Computed values

We ran SevenNet-l3i5 (machine-learned potential) on Zr5Ir4Co (space group P4/mmm) and found that its lowest optical phonon at the zone centre (negative if imaginary) is 25.63 cm⁻¹.
When Cr₃CuTa₂ (space group R-3m, no. 166) is calculated with PET-OMat-S (machine-learned potential), the lowest optical phonon at the zone centre (negative if imaginary) is 138.5 cm⁻¹.
We ran SevenNet-0 (machine-learned potential) on In4GaN4Bi (space group R3m) and found that its lowest optical phonon at the zone centre (negative if imaginary) is 22.24 cm⁻¹.
We ran SevenNet-0 (machine-learned potential) on SrCdYTaO6 (space group F-43m) and found that its lowest optical phonon at the zone centre (negative if imaginary) is -298.5 cm⁻¹.
We ran PBEsol on BaNaNbO₆Sn (space group F-43m, no. 216) and found that its lowest optical phonon at the zone centre (negative if imaginary) is -52.89 cm⁻¹, its mean electronic relative permittivity is 4.753, its long-wavelength refractive index (mean over directions) is 2.180 and its birefringence (extraordinary less ordinary index) is 0.000.
We ran EAM (force field) on Ti6MoCo5 (space group Immm) and found that its lowest optical phonon at the zone centre (negative if imaginary) is 44.22 cm⁻¹.
We ran MACE-MPA-0 (machine-learned potential) on Fe₅MnPd₄ (space group Cmmm, no. 65) and found that its lowest optical phonon at the zone centre (negative if imaginary) is 90.52 cm⁻¹.
When BiOSbZn (space group P4/nmm, no. 129) is calculated with MACE-MPA-0 (machine-learned potential), the lowest optical phonon at the zone centre (negative if imaginary) is 21.22 cm⁻¹.
We ran r²SCAN+D4 on C₈O₄S₂ (space group Pnnm, no. 58) and found that its lowest optical phonon at the zone centre (negative if imaginary) is 33.40 cm⁻¹, its mean electronic relative permittivity is 3.451 and its long-wavelength refractive index (mean over directions) is 1.858.
When C₆H₉FO₄ (space group P2₁2₁2₁, no. 19) (at 2 GPa) is calculated with PET-MAD-S 1.6+D3(BJ) (machine-learned potential), the lowest optical phonon at the zone centre (negative if imaginary) is 55.06 cm⁻¹.
When In₅Ta₄Zn (space group P4/mmm, no. 123) is calculated with MACE-MPA-0 (machine-learned potential), the lowest optical phonon at the zone centre (negative if imaginary) is -40.28 cm⁻¹.
We ran PBEsol on CuPt₁₂Ti₃ (space group P4/mmm, no. 123) and found that its lowest optical phonon at the zone centre (negative if imaginary) is 52.41 cm⁻¹.
When CoNiP (space group P4/nmm, no. 129) is calculated with r2SCAN, the lowest optical phonon at the zone centre (negative if imaginary) is 97.07 cm⁻¹.
We ran SevenNet-0 (machine-learned potential) on Zr4NbC3N2 (space group R-3m) and found that its lowest optical phonon at the zone centre (negative if imaginary) is 84.13 cm⁻¹.
We ran PBEsol on CGa₂V₆ (space group P4/mmm, no. 123) and found that its lowest optical phonon at the zone centre (negative if imaginary) is 173.9 cm⁻¹.
When lanthanum aluminium oxide (LaAlO₃) (space group Pm-3m, no. 221) (on the lattice of LaTiO3) is calculated with r2SCAN, the lowest optical phonon at the zone centre (negative if imaginary) is 34.38 cm⁻¹.
We ran PET-OMat-S (machine-learned potential) on Cd₂Cl₁₂KRbSb₂ (space group C2, no. 5) and found that its lowest optical phonon at the zone centre (negative if imaginary) is 17.78 cm⁻¹.
When STeY₂ (space group R3m, no. 160) is calculated with BEEF-vdW, the lowest optical phonon at the zone centre (negative if imaginary) is 121.0 cm⁻¹.
We ran PBEsol on B₂Ba₂O₆Zn (space group R-3m, no. 166) and found that its lowest optical phonon at the zone centre (negative if imaginary) is 59.27 cm⁻¹.
We ran PBEsol on Cr₂FeGaN (space group P4/mmm, no. 123) and found that its lowest optical phonon at the zone centre (negative if imaginary) is 99.16 cm⁻¹.
We ran PBEsol on Cu₃TiZr₂ (space group P4/mmm, no. 123) and found that its lowest optical phonon at the zone centre (negative if imaginary) is 83.21 cm⁻¹.
When CoCuPd (space group Imm2, no. 44) is calculated with EAM (force field), the lowest optical phonon at the zone centre (negative if imaginary) is 129.4 cm⁻¹.
When HfN₄VW₂ (space group R3m, no. 160) is calculated with SevenNet-l3i5 (machine-learned potential) (remark: doubtful: it relaxed to a cell whose proportions differ from the given one's by over 8%), the lowest optical phonon at the zone centre (negative if imaginary) is -186.9 cm⁻¹.
When CuFeSb (space group P4/nmm, no. 129) is calculated with PET-OMat-S (machine-learned potential), the lowest optical phonon at the zone centre (negative if imaginary) is 84.17 cm⁻¹.
We ran EAM (force field) on CoNi₆Pt₂ (space group C2/m, no. 12) and found that its lowest optical phonon at the zone centre (negative if imaginary) is 98.23 cm⁻¹.
When CoNb₂Ru₈Ta (space group Cm, no. 8) is calculated with MACE-MPA-0 (machine-learned potential), the lowest optical phonon at the zone centre (negative if imaginary) is 58.76 cm⁻¹.
We ran PET-OMat-S (machine-learned potential) on TaTi2W3Al2 (space group C2) and found that its lowest optical phonon at the zone centre (negative if imaginary) is 69.53 cm⁻¹.
We ran PBEsol on SrSc2S4 (space group I422) and found that its lowest optical phonon at the zone centre (negative if imaginary) is 49.42 cm⁻¹, its mean electronic relative permittivity is 5.862 and its long-wavelength refractive index (mean over directions) is 2.421.
When BaBiK (space group F-43m, no. 216) is calculated with PET-MAD-S 1.6+D3(BJ) (machine-learned potential), the lowest optical phonon at the zone centre (negative if imaginary) is 83.63 cm⁻¹.
When CaNaSnTl (space group F-43m, no. 216) is calculated with rev-vdW-DF2, the lowest optical phonon at the zone centre (negative if imaginary) is 49.17 cm⁻¹.
When C₂GaW₃ (space group P6₃/mmc, no. 194) is calculated with PBEsol, the lowest optical phonon at the zone centre (negative if imaginary) is 39.37 cm⁻¹.
When AgCu₃Pt₂ (space group P4/mmm, no. 123) is calculated with PBEsol, the lowest optical phonon at the zone centre (negative if imaginary) is 67.49 cm⁻¹.